First-principles data

r2SCAN with spin-orbit coupling, by independent particles and with the shift to HSE06's gap, where absorption reaches 1 per μm gives Lu2TeS2 (Immm) (gap: HSE06, wavelength: 589, thickness: 500) (remark: by direct transitions alone, 0.46 eV above the indirect gap) a threshold energy hν for an absorption coefficient of 1 per μm including the spin-orbit interaction of 2.77 eV.